PBE0-D3(BJ)//ωB97X-D3(BJ) gives gaseous Ni(OH)(dmap) (name: (1-dimethylamino-2-propoxo)(hydroxo)nickel) (remark: the singlet is spin-contaminated, so the true gap may differ much) a ΔE(triplet → singlet) excluding zero-point energy of 0.53 eV.